crystal, space group, system, theory, result
orthorhombic calcium azide, Fddd, -, "an independent-particle absorption spectrum (r²SCAN, shifted to HSE06's gap)", computed absorption onset relative to the band gap 0.57 eV; birefringence at a wavelength of 589 nm 0.724; 589 nm refractive index 1.95
orthorhombic Ti2CdO5, Cmcm, "gap: HSE06, wavelength: 589, thickness: 500", "an independent-particle absorption spectrum (r²SCAN, shifted to HSE06's gap)", computed absorption onset relative to the band gap 0.03 eV; 589 nm refractive index 1.95; birefringence at a wavelength of 589 nm 0.167
monoclinic SnCdCu2Se2S2, C2, -, "an independent-particle absorption spectrum (r²SCAN, shifted to HSE06's gap)", computed absorption onset relative to the band gap 0.01 eV
Hg2WO4, C2/c, -, "an independent-particle absorption spectrum (r²SCAN, shifted to HSE06's gap)", computed absorption onset relative to the band gap 0.16 eV; birefringence at a wavelength of 589 nm 0.538; 589 nm refractive index 2.47
rhombohedral Ta2Ba3O8, R-3m, "gap: HSE06, wavelength: 420, thickness: 500", "an independent-particle absorption spectrum (r²SCAN, shifted to HSE06's gap)", computed absorption onset relative to the band gap 0.27 eV; 420 nm refractive index 1.94; birefringence at a wavelength of 420 nm 0.021
triclinic Nb2Ba2O7, P-1, "gap: G0W0, wavelength: 800, thickness: 500", "an independent-particle absorption spectrum (r²SCAN, shifted to G0W0's gap)", computed absorption onset relative to the band gap 0.05 eV; 800 nm refractive index 1.83; birefringence at a wavelength of 800 nm 0.039
tetragonal VTl2F5, P4/mmm, "gap: own, wavelength: 193, thickness: 500", r²SCAN, computed absorption onset relative to the band gap 2.35 eV; computed Kane energy at the minimum direct band gap 0.00 eV; 193 nm refractive index 2.29; birefringence at a wavelength of 193 nm 0.063
alpha-strontium phosphate, R-3m, "gap: HSE06, wavelength: 589, thickness: 500", "an independent-particle absorption spectrum (r²SCAN, shifted to HSE06's gap)", computed absorption onset relative to the band gap 0.41 eV; 589 nm refractive index 1.72; birefringence at a wavelength of 589 nm 0.005